r2SCAN+rVV10 run on free-standing ZrO2 slab (parent phase: monoclinic P21/c, orientation: (-101), cation layers: 8), with 3 × (O replaced by 2 F) on each face per 35 Å² cell (remark: not checked against measurements) finished: cation interlayer distance d_1,2, counted from the surface and averaged over the two sides of the slab = 2.175 Å, cation interlayer distance d_2,3, counted from the surface and averaged over the two sides of the slab = 2.026 Å, cation interlayer distance d_3,4, counted from the surface and averaged over the two sides of the slab = 1.965 Å, cation interlayer distance d_4,5, counted from the surface and averaged over the two sides of the slab = 1.964 Å
r2SCAN+rVV10 run on a free-standing (100) film of 8 cation layers cut from tetragonal (P42/nmc) HfO2, indexed on a 3.6 × 3.6 × 5.2 Å cell, with 5 H2O taken up on each face per 37 Å² cell (remark: not checked against measurements; it may have no barrier to the lower form; only metastable) finished: cation interlayer distance d_1,2, counted from the surface and averaged over the two sides of the slab = 1.595 Å, cation interlayer distance d_2,3, counted from the surface and averaged over the two sides of the slab = 1.907 Å, cation interlayer distance d_3,4, counted from the surface and averaged over the two sides of the slab = 1.752 Å, cation interlayer distance d_4,5, counted from the surface and averaged over the two sides of the slab = 1.805 Å
r2SCAN+rVV10 run on free-standing Hf0.5Zr0.5O2 slab (parent phase: monoclinic P21/c, orientation: (111), cation layers: 5), Hf and Zr in alternate planes, with 1 × (3 O replaced by 2 N) on each face per 49 Å² cell (remark: not checked against measurements) finished: cation sublattice layer spacing L1–L2 (L1 at the face with the higher vacuum level E_vac) = 2.797 Å, cation sublattice layer spacing L2–L3 (L1 at the face with the higher vacuum level E_vac) = 2.825 Å, cation sublattice layer spacing L3–L4 (L1 at the face with the higher vacuum level E_vac) = 2.830 Å, cation sublattice layer spacing L4–L5 (L1 at the face with the higher vacuum level E_vac) = 2.753 Å